DFT results

Cs3Sb2Br9 (P-3m1) (gap: HSE06, wavelength: 589, thickness: 500) was studied in an independent-particle absorption spectrum with spin-orbit coupling (r2SCAN, with HSE06's shift), where its calculated height of the onset of absorption above the band gap with spin-orbit coupling equals 0.09 eV, its refractive index at 589 nm with spin-orbit coupling equals 2.39 and its birefringence at 589 nm with spin-orbit coupling equals 0.001.